[r2SCAN] Ca₂GdF₇ (Immm) (remark: the magnetic order is undecided): net moment = 0.70 μB/atom
[r2SCAN+U] Cs₄CdNi₃F₁₂ (R3̄m): shear modulus = 25 GPa, Young's modulus = 64 GPa
[r2SCAN] KAlH₄ (I4₁/a): electronic permittivity by r2SCAN = 2.61
[r2SCAN+rVV10] KNbCl6 (P21): energy of formation = -1.78 eV/atom
[r2SCAN] GdBiThO2 (Cmce): density = 10.13 g/cm³, cohesive energy = 6.51 eV/atom
[r2SCAN+rVV10] K₂Mg(CO₃)₂ (R3̄m): net moment = 0.00 μB/atom
[r2SCAN] GdCr₂Si₂ (I4/mmm): largest atomic moment = 7.08 μB, size of the spin polarisation at Fermi level = 24 %, lead of parallel spins over the best other order = -229 meV per magnetic atom
[r2SCAN] Lu₂Sc₂Ni₂C₅ (Pmm2): volume = 12.5 Å³/atom
[PBE] YFe₄Si₂ (Pnnm): net moment = 0.00 μB/atom
[PBE] BaNdB₈ (Cmmm): volume = 11.6 Å³/atom
[r2SCAN+rVV10] Mg2Fe2O5 (Cmcm): net moment = 0.00 μB/atom
[r2SCAN] In₃GaS₄ (R3m) (remark: the crystal is unstable): energy to give off solid S = 1.37 eV per S atom